Computed values

r2SCAN+rVV10 predicts that a bilayer of α-In2Se3 (fourfold side down) on α-In2Se3 (fourfold side up) in AcBbA AbBcA stacking (biaxial strain ε = +4%, site order: bottom to top, uppercase = anion) (remark: not checked against measurements) has an energy referenced to the AcBbA BcCaB stacking sequence of 114.60 meV per unit cell and an interlayer distance between facing atomic planes of 3.969 angstrom.